Calculated properties

Formula	System	Method	Remark	Segregation energy from a substitutional site in bulk W (negative if bound) [eV]
Al solute at the Σ5(210)[001] STGB in bcc W	solute on the W site 0.3 Å away from the interface plane, boundary area of 0.90 nm² per solute atom	DFT-r2SCAN	this method missed its lab check	-0.91